[r²SCAN on HSE06 geometries] monoclinic hafnium(IV) oxide [P2₁/c], Ru_Hf defect, charge +2, spin 1, about C1 symmetry, nucleus: O with 1 Ru at 2.11 Å, 3 Hf at 2.21 to 2.29 Å and 2 O at 2.38 to 2.39 Å, 2.11 Å from the atom with the most spin: e²qQ/h for ¹⁷O = -6.77 MHz, spin density integrated over the atom's Voronoi cell = -0.025 electrons
[r²SCAN on HSE06 geometries] bixbyite diindium trioxide, Li_In defect, charge -1, spin 1/2, on the In site with 6 O at a mean 2.19 Å, about C1 symmetry, nucleus: O with 3 In at 2.17 to 2.28 Å, with the most spin (remark: this charge is never the stable one): e²qQ/h for ¹⁷O = -11.0 MHz, spin density integrated over the atom's Voronoi cell = 0.749 electrons
[r²SCAN on HSE06 geometries] HfZrO4 [Pc], C on O's site, polar orthorhombic phase, Hf and Zr in alternate (001) planes, charge +3, spin 1/2, on the O site with 2 Hf and 2 Zr at a mean 2.19 Å, about C1 symmetry, nucleus: O with 1 C at 1.39 Å, 2 Zr at 2.19 to 2.34 Å and 1 Hf at 2.25 Å, 1.39 Å from the atom with the most spin: e²qQ/h for ¹⁷O = -6.63 MHz, spin density integrated over the atom's Voronoi cell = 0.081 electrons
[r²SCAN on HSE06 geometries] α-aluminum(III) oxide [R3̄c], Cl_O–Va_Al, charge +1, spin 1/2, about C1 symmetry, nucleus: O with 4 Al at 1.87 to 2.00 Å, 2.33 Å from the atom with the most spin (remark: the ground state is unsure): e²qQ/h for ¹⁷O = 2.19 MHz, spin density integrated over the atom's Voronoi cell = 0.067 electrons